Formula  Symmetry  Case  Functional  Remark  Result  experiment
orthorhombic Pd2GeSi  Pmn2_1  (100) facet, 5.2 Å thick film  DFT-PBEsol  -  N(E) within ~0.2 eV of E_F 0.374 states/eV per atom  -
tetragonal Sc2O2Se  I4/mmm  substitutional Cl impurity at the Se site, 1/5 substitution  DFT-PBEsol  -  substitution energy -0.22 eV  -
orthorhombic ZrTi4N5  Immm  substitutional O impurity at the N site (site 1 of 3), 20% O substitution  DFT-PBEsol  -  N(E) within ~0.4 eV of E_F 0.469 states/eV per atom  -
hexagonal cadmium(II) selenide  -  (10-10) facet, 7.4 Å thick film  PBE+D3(BJ)  -  VBM depth below vacuum 5.74 eV  CdSe (wurtzite, P63mc): ionisation energy 6.62 eV (photothreshold)
orthorhombic SnSiO4  C222_1  substitutional P impurity at the O site (site 1 of 2), 12.5% P substitution  HSE06@PBE  doubtful  theoretical largest E_g near the Fermi energy 2.130 eV  -
orthorhombic In2AlP3  Imm2  -  RPBE  doubtful: it includes the strain energy of another functional's geometry  enthalpy of formation -0.36 eV per atom  -
monoclinic Mg2Sn3O8  C2/m  (100) facet, 4.9 Å thick film  DFT-PBEsol  -  avg. NN distance r_NN 1.971 Å; distance between the top and bottom atomic planes of the slab 3.104 Å; smallest interatomic separation 1.905 Å  -
hexagonal close-packed iridium  -  (11-20) facet, 5.5 Å thick film  DFT-PBE  -  surface energy σ 2.91 J/m^2  -
WMoReS6  Cm  sheet, 2 layers  rev-vdW-DF2  -  cleavage energy 0.42 J/m^2  -
Zr3TaTe8  P2/m  sheet, 1 layer  PBE+D3(BJ)  -  enthalpy of formation -0.59 eV per atom  -
Ga4Al3InO12  R3  -  MACE-MPA-0 (machine-learned potential)  -  cell volume per atom 9.9 A^3/atom  -
TaMo  Cmmm  (100) surface, 6.4 Å film  DFT-PBE  doubtful: it includes the strain energy of another functional's geometry  surface energy σ 3.33 J/m^2  -